Computed values

MoCo5Pt6 (Immm); EAM (force field); bulk modulus B 235 GPa
AlIn$_2$P$_3$ (C222$_1$, No. 20), neutral P monovacancy (V$_{\mathrm{P}}$) (next to 2 Al and 2 In), supercell size: 24 atoms; r²SCAN; mean outward displacement of first-shell atoms from the defect site -0.106 Å; displacement d$_{max}$ of the most displaced host atom 0.720 Å
AsNaNiO$_4$ (R-3, No. 148), N at the O position (N$_{\mathrm{O}}$) (3-fold site), 1 of 24 replaced; r²SCAN; lattice parameter a 4.943 Å; c-axis length 26.35 Å; avg. dopant–NN distance 1.787 Å; per-atom volume change ΔV/V$_0$ -0.278 %
(110) Al$_5$Co$_4$Pd surface (P4/mmm, No. 123), 7.9 Å thick film; HSE; calculated band gap E$_g$ 0.00 eV
Co$_8$Pt (I4/mmm, No. 139); r²SCAN; density of states N(E) averaged over approximately E$_F$ ± 0.4 eV 0.802 states/eV per atom; spin polarization around the Fermi energy -66.41 %; max. atomic spin moment m$_s$ 1.992 Bohr magnetons
GeLaZr (P4/nmm, No. 129), neutral Ge monovacancy (V$_{\mathrm{Ge}}$), relative to the pure elements, supercell of 24 atoms; HSE (remark: doubtful: it includes the strain energy of another functional's geometry); E$_f$ 3.45 eV
AgCuF3 (Pnma); SevenNet-l3i5 (machine-learned potential); G$_H$ 12.62 GPa; Young's modulus E in the Hill approximation 35.71 GPa; ν$_{VRH}$ 0.414; v$_L$ (polycrystal) 3.809 km s⁻¹; transverse wave speed c$_T$ in a polycrystalline solid 1.457 km s⁻¹; Θ$_D$ (elastic) 210.6 K
MoNi$_8$ (I4/mmm, No. 139), neutral interstitial H atom (H$_{\mathrm{i}}$), supercell size: 27 atoms; GGA-PBEsol; density of states N(E) averaged over approximately E$_F$ ± 0.4 eV 1.177 states/eV per atom
Al$_4$As$_7$GaIn$_2$ (R3m, No. 160); OFR2; calculated largest eigenvalue gap in the neighborhood of the Fermi level 0.696 eV; calculated energy of the lowest unoccupied state relative to the highest occupied state 0.696 eV
(001) rock-salt CrN surface, 18.2 Å thick film; PET-OMat-S (machine-learned potential) (remark: not the ground state); surface energy σ 0.82 J/m^2
LiNaSe$_2$Zn (C2/m, No. 12); GGA-PBEsol; lowest ω$_{opt}$(Γ) (< 0 if imaginary) 52.22 cm^-1
Nb5WC2N4 (P3m1), neutral C vacancy (next to 6 Nb), 48-atom cell; r2SCAN+D3(BJ)-ATM; density of states N(E) averaged over approximately E$_F$ ± 0.4 eV 0.245 states/eV per atom